polar orthorhombic (Pca21) ZrO2, (111) film at +3% biaxial strain, uniform polarization reversal with the polar and spacer layers swapping roles
functional: r2SCAN
remark: not checked against measurements; another path to the same state is lower
ferroelectric switching barrier: 39.0 meV per formula unit

polar Pca2₁ Hf0.5Zr0.5O2 containing Gd on 6.25% of cation sites together with compensating O-site vacancies on 1.56% of O sites, film orientation (001), biaxial strain +1%, one Hf15Zr15Gd2O63 SQS, switching path: uniform, via Pbcm, oxygen through the cation planes
functional: HSE06 on r²SCAN+rVV10 geometries
remark: not checked against measurements
ferroelectric switching barrier: 179.6 meV per formula unit

polar orthorhombic (Pca21) Hf0.5Zr0.5O2 with Si on 6.25% of the cation sites, stress-free, one quasi-random Hf15Zr15Si2O64 cell, uniform polarization reversal through the tetragonal structure
functional: r²SCAN+rVV10
remark: not checked against measurements; the path passes a structure below both polar states; the tetragonal structure is distorted
ferroelectric switching barrier: 13.7 meV per formula unit

polar orthorhombic (Pca21) Hf0.5Zr0.5O2 with Ti on 9.38% of the cation sites, stress-free, one quasi-random Zr15Hf14Ti3O64 cell, uniform polarization reversal through the tetragonal structure
functional: r2SCAN
remark: not checked against measurements
ferroelectric switching barrier: 51.5 meV per formula unit
energy of the switched state referenced to the as-built state, dopants staying on the same sites: 6.5 meV per formula unit
half of the polarisation reversal 2P_s along the c-axis: 47.8 μC cm⁻²

polar orthorhombic (space group No. 29) Hf0.5Zr0.5O2 co-substituted with Gd (12.5% of cation sites) and Ce (6.25% of cation sites) plus compensating O-site vacancies (3.12% of O sites), zero external stress, single Hf13Zr13Gd4Ce2O62 SQS cell, lowest-lying free (unconstrained) switching path found, 32-f.u. cell
functional: HSE06 on r²SCAN+rVV10 geometries
remark: not checked against measurements; the polar phase is strongly distorted; a more distorted form of the stress-free polar phase is lower
ferroelectric switching barrier: 72.7 meV per formula unit

polar orthorhombic (Pca21) HfO2 with Ta on 12.5% of the cation sites and compensating vacancies on 3.12% of the cation sites, stress-free, one quasi-random Hf27Ta4O64 cell, uniform polarization reversal through the tetragonal structure
functional: PBEsol
remark: not checked against measurements; the tetragonal structure is distorted
ferroelectric switching barrier: 70.3 meV per formula unit
energy of the switched state referenced to the as-built state, dopants staying on the same sites: 3.3 meV per formula unit
half of the polarisation reversal 2P_s along the c-axis: 56.3 μC cm⁻²

wurtzite GaN with Gd on 8.33% of the cation sites, (0001) film at +3% biaxial strain, one quasi-random Ga44Gd4N48 cell, uniform polarization reversal through the layered hexagonal structure
functional: PBEsol
remark: not checked against measurements
ferroelectric switching barrier: 358.2 meV per formula unit
energy of the switched state referenced to the as-built state, dopants staying on the same sites: 0.4 meV per formula unit

polar orthorhombic (Pca21) ZrO2 with La on 3.12% of the cation sites, Ga on 3.12% of the cation sites and compensating vacancies on 1.56% of the O sites, stress-free, one quasi-random Zr30LaGaO63 cell, uniform polarization reversal with the polar and spacer layers swapping roles
functional: PBEsol
remark: not checked against measurements
ferroelectric switching barrier: 31.0 meV per formula unit
energy of the switched state referenced to the as-built state, dopants staying on the same sites: 16.3 meV per formula unit
half of the polarisation reversal 2P_s along the c-axis: 47.9 μC cm⁻²

polar orthorhombic (Pca21) Hf0.5Zr0.5O2 with Cr on 6.25% of the cation sites and compensating vacancies on 1.56% of the O sites, stress-free, one quasi-random Hf15Zr15Cr2O63 cell, lowest unconstrained path found for polarization reversal in 32 formula units
functional: HSE06 on r²SCAN+rVV10 geometries
remark: not checked against measurements; the saddle is unconfirmed
ferroelectric switching barrier: 37.2 meV per formula unit

polar orthorhombic (Pca21) ZrO2 with Gd on 6.25% of the cation sites and compensating vacancies on 1.56% of the O sites, (001) film at -2% biaxial strain, one quasi-random Zr30Gd2O63 cell, uniform polarization reversal with oxygen crossing the cation planes, through Pbcm
functional: HSE06 on r²SCAN+rVV10 geometries
remark: not checked against measurements
ferroelectric switching barrier: 169.5 meV per formula unit

wurtzite-type Al0.75Sc0.25N with yttrium substituted on 16.7% of the cation sites, +3% biaxially strained (0001) film, disorder represented by a single Al28Sc12Y8N48 SQS, concerted polarization flip through the flat-layered hexagonal structure
functional: HSE06 on r²SCAN+rVV10 geometries
remark: not checked against measurements
ferroelectric switching barrier: 97.3 meV per formula unit

polar orthorhombic (Pca21) ZrO2 with Al on 6.25% of the cation sites and Ta on 6.25% of the cation sites, no applied stress, Zr28Al2Ta2O64 quasirandom supercell (one configuration), homogeneous reversal via polar-spacer layer interchange
functional: r²SCAN+rVV10
remark: not checked against measurements; the band's highest image may be no saddle; another path to the same state is lower
ferroelectric switching barrier: 60.0 meV per formula unit

polar orthorhombic HfO2 containing Sn on 3.12% of cation sites and uncompensated V_O on 1.56% of O sites, zero external stress, single Hf31SnO63 SQS cell, lowest-lying free (unconstrained) switching path found, 32-f.u. cell
functional: r²SCAN+rVV10
remark: not checked against measurements; the path passes a structure below both polar states; the saddle is unconfirmed; a path that begins at a vacancy wasn't tried
ferroelectric switching barrier: 58.6 meV per formula unit

wz-GaN:Mg,Zr with 12.5% Mg and 12.5% Zr as percentages of all cation sites, zero external stress, single Ga36Mg6Zr6N48 SQS cell, lowest-lying free (unconstrained) switching path found, 48-f.u. cell
functional: LDA
remark: not checked against measurements
ferroelectric switching barrier: 86.8 meV per formula unit

wz-GaN:Sr,Sn with 25% Sr and 25% Sn as percentages of all cation sites, no applied stress, one quasirandom Ga24Sr12Sn12N48 supercell, single-domain homogeneous reversal by way of the h-BN-type structure
functional: r²SCAN+rVV10
remark: not checked against measurements; a structure has almost no gap, so the k-mesh may be too coarse; an electronic state is unsure
ferroelectric switching barrier: 277.4 meV per formula unit
energy of the switched state referenced to the as-built state, dopants staying on the same sites: -6.7 meV per formula unit

wurtzite AlN with Zn on 18.8% of the cation sites and compensating vacancies on 6.25% of the N sites, stress-free, one quasi-random Al39Zn9N45 cell, lowest unconstrained path found for polarization reversal in 48 formula units
functional: LDA
remark: not checked against measurements
ferroelectric switching barrier: 77.9 meV per formula unit

polar orthorhombic (Pca21) ZrO2 with Ba on 3.12% of the cation sites and compensating vacancies on 1.56% of the O sites, (001) film at -3% biaxial strain, one quasi-random Zr31BaO63 cell, lowest unconstrained path found for polarization reversal in 32 formula units
functional: HSE06 on r²SCAN+rVV10 geometries
remark: not checked against measurements; the path passes a structure below both polar states
ferroelectric switching barrier: 25.7 meV per formula unit

polar Pca2₁ HfO2 containing Mg on 3.12% of cation sites together with compensating O-site vacancies on 1.56% of O sites, (001) film, 0% biaxial strain, Hf31MgO63 SQS cell, homogeneous polarization switching with polar and spacer layers interchanged
functional: r²SCAN+rVV10
remark: not checked against measurements
ferroelectric switching barrier: 57.7 meV per formula unit
energy of the switched state referenced to the as-built state, dopants staying on the same sites: 17.4 meV per formula unit
half of the polarisation reversal 2P_s along the c-axis: 51.1 μC cm⁻²

polar orthorhombic (Pca21) HfO2 with La on 6.25% of the cation sites and Nb on 6.25% of the cation sites, zero external stress, single Hf28La2Nb2O64 SQS cell, lowest-lying free (unconstrained) switching path found, 32-f.u. cell
functional: LDA
remark: not checked against measurements
ferroelectric switching barrier: 40.9 meV per formula unit

polar orthorhombic (space group No. 29) HfO2 co-substituted with Y (3.12% of cation sites) and Gd (3.12% of cation sites) plus compensating O-site vacancies (1.56% of O sites), zero external stress, single Hf30YGdO63 SQS cell, lowest-lying free (unconstrained) switching path found, 32-f.u. cell
functional: LDA
remark: not checked against measurements
ferroelectric switching barrier: 49.8 meV per formula unit

polar orthorhombic (space group No. 29) Hf0.5Zr0.5O2 co-substituted with La (6.25% of cation sites) and Ge (3.12% of cation sites) plus compensating O-site vacancies (1.56% of O sites), no applied stress, Zr15Hf14La2GeO63 quasirandom supercell (one configuration), homogeneous reversal via polar-spacer layer interchange
functional: r2SCAN
remark: not checked against measurements; includes an atom's hop to another site
ferroelectric switching barrier: 34.1 meV per formula unit
energy of the switched state referenced to the as-built state, dopants staying on the same sites: -3.4 meV per formula unit
half of the polarisation reversal 2P_s along the c-axis: 46.4 μC cm⁻²

HfO2 (polar orthorhombic, No. 29) doped with Nb on 12.5% of cation sites and N on 6.25% of anion sites, zero stress, single Hf28Nb4O60N4 SQS, homogeneous polarization switching via the tetragonal phase
functional: PBEsol
remark: not checked against measurements; the tetragonal structure is distorted
ferroelectric switching barrier: 74.9 meV per formula unit
energy of the switched state referenced to the as-built state, dopants staying on the same sites: 3.1 meV per formula unit
half of the polarisation reversal 2P_s along the c-axis: 55.3 μC cm⁻²

Pca2₁ HfO2, film orientation (111), +3% biaxial strain, lowest unconstrained path located for switching 32 formula units
functional: HSE06 on r²SCAN+rVV10 geometries
remark: not checked against measurements
ferroelectric switching barrier: 33.5 meV per formula unit

polar orthorhombic (Pca21) HfO2 with Gd on 6.25% of the cation sites and Ta on 6.25% of the cation sites, stress-free, one quasi-random Hf28Gd2Ta2O64 cell, uniform polarization reversal with the polar and spacer layers swapping roles
functional: HSE06 on r²SCAN+rVV10 geometries
remark: not checked against measurements; may be too low, as this method's own top may lie elsewhere; another path to the same state is lower
ferroelectric switching barrier: 34.1 meV per formula unit